DFT results

| Formula | System | Method | Remark | Result |
|---|---|---|---|---|
| W (110), bare | reaction MoO2(acac)2 → MoO(acac)2* + O* (MoO2(acac)2 = bis(acetylacetonato)dioxomolybdenum) at a full inhibitor layer of (dimethylamino)trimethylsilane (bound by SiMe3(NMe2) → SiC5H14N* + ½ H2; 2.0 per nm²), slab cell with a surface area of 1.48 nm² | rev-vdW-DF2//r2SCAN+rVV10 | not checked against measurements; the inhibitors move aside, over an unknown barrier | transition-state energy (relative to the separated reactants) -1.32 eV; activation barrier (from the adsorbed state) 0.76 eV; shift of the transition-state energy by the inhibitor (inhibited less uninhibited surface, each at its best site) 4.19 eV; reaction energy (from the separated reactants to the adsorbed products) -2.68 eV |
| amorphous Si2N2O with 1.7 NH2, 3.4 OH and 3.4 NH per nm² | reaction N-H* + Hf(MeCp)2Me(OMe) → N-Hf(MeCp)2Me* + MeOH (Hf(MeCp)2Me(OMe) = methoxo(methyl)bis(methylcyclopentadienyl)hafnium), 1.18 nm² cell | rev-vdW-DF2//r2SCAN+rVV10 | not checked against measurements; its edge-sharing tetrahedra may be unusually reactive; one patch of a glass that a learned potential made; the slab has a lower form | reaction energy (from the separated reactants to the adsorbed products) -0.34 eV; reaction energy (from the separated reactants to the separated products) 0.36 eV; desorption energy of the gaseous product 0.69 eV |
| clean TiN(100) | MoCl5 adsorbed on a full inhibitor layer of methanesulfonic acid (bound by MeSO3H → CH3SO3* + ½ H2; 5.6 per nm²), less one molecule per cell,, slab cell with a surface area of 1.78 nm² | r2SCAN+rVV10 | not checked against measurements; the adsorbed precursor is ionized, so this holds only at about one per cell | molecular adsorption energy (negative if bound) -1.61 eV |
| amorphous HfO2 with 6.7 OH per nm² | reaction HfCl4 → HfCl3* + Cl* at a full inhibitor layer of benzoic acid (bound by PhCOOH + OH* → C7H5O2* + H2O; 5.0 per nm²), 1.19 nm² cell | r2SCAN+rVV10 | one patch of a glass that a learned potential made | reacting Hf-O distance at the transition state 2.17 Å; reacting Cl-Hf distance at the transition state (shorter of two) 2.52 Å; reacting Cl-Hf distance at the transition state (longer of two) 3.18 Å |
| hydroxylated m-ZrO2(-111) with 4.5 bridging OH/nm² | reaction Ru(acac)2(CO)2 → Ru(acac)(CO)2* + acac* (Ru(acac)2(CO)2 = bis(acetylacetonato)dicarbonylruthenium), 1.33 nm² slab cell, gas phase at 10 Pa | transition-state theory on optB88-vdW//r2SCAN+rVV10 | r2SCAN+rVV10 missed its lab check on sticking probabilities; a higher saddle may lie on the way; crowded by its periodic images; includes a rearrangement of the surface; the adsorbed molecule has a nearly broken bond; the product can fall back, so it assumes a further step that takes 1 s | log10 of the net rate per site in s⁻¹, ignoring competing reactions (150 °C) -2.5; log10 of the net rate per site in s⁻¹, ignoring competing reactions (250 °C) 0.2; log10 of the net rate per site in s⁻¹, ignoring competing reactions (350 °C) -0.9; log10 of the net rate per site in s⁻¹, ignoring competing reactions (450 °C) -3.1 |
| hydroxylated hexagonal La2O3(0001), with 10.0 OH per nm² | reaction MoO2Cl2 → MoO2Cl* + Cl*, 1.20 nm² cell | r2SCAN+rVV10 | an unconfirmed saddle; other bonds change too; the slab has a lower form; the surface has many forms, and lower ones may exist | Bader charge of the reacting La atom at the transition state 2.11 e; Bader charge of the reacting O atom at the transition state -1.20 e; Bader charge of the reacting Mo atom at the transition state 2.65 e; Bader charge of the reacting Cl atom at the transition state -0.77 e |
| Ru (0001), bare | reaction Hf(NMe2)4 → C8H23HfN4* + H* (by C-H scission; Hf(NMe2)4 = tetrakis(dimethylamido)hafnium) at a full inhibitor layer of butyl(dimethylamino)dimethylsilane (bound by SiMe2(nBu)(NMe2) → SiC8H20N* + ½ H2; 1.9 per nm²), less one molecule per cell,, 1.57 nm² slab cell, gas phase at 10 Pa | transition-state theory on rev-vdW-DF2//r2SCAN+rVV10 | not checked against measurements; a higher saddle may lie on the way; an unconfirmed saddle; the inhibitors move aside, over an unknown barrier; with estimated vibrations | Arrhenius activation energy of the reaction from the adsorbed state (250 °C) 0.24 eV; log10 of the rate constant of the reaction from the adsorbed state in s⁻¹ (250 °C) 10.8; log10 of the reaction probability per collision (250 °C) 0.0 |
| bare NiSi(010), in the setting Pnma, whose b is the shortest axis versus methylated amorphous SiO2 (a model of SiOCH), with 2.8 Si-CH3 and 1.4 OH per nm² | initial uptake of bis(ethylcyclopentadienyl)ruthenium with no inhibitor, precursor partial pressure 10 Pa | transition-state theory on optB88-vdW//r2SCAN+rVV10 (no better than guessing on published processes) | r2SCAN+rVV10 missed its lab check on sticking probabilities; first steps on ideal surfaces, not a film's selectivity; one patch of a glass that a learned potential made; the slab has a lower form; the slab may have a lower form; this approach missed its lab check on selectivity; uptake on NiSi(010) may be too high; uptake on SiOCH may be too high | log10 of the uptake rate on NiSi(010) over that on SiOCH (250 °C) 14.7; log10 of the uptake rate on NiSi(010) over that on SiOCH (350 °C) 12.4 |